Computed values

[r2SCAN+rVV10] Zr3Te4Se2 [No. 8]: Te–neighbour distance averaged over the 3 closest atoms = 2.908 Å